crystal; space group; theory; theoretical G0W0+SOC band-gap mismatch relative to a target of 1.7 eV [eV]
Ba2Zn2As2O; No. 12; derived from G0W0 from r2SCAN (with r2SCAN's spin-orbit coupling added); 0.08
BaHgTeS; No. 36; derived from G0W0 from r2SCAN (with r2SCAN's spin-orbit coupling added); 0.13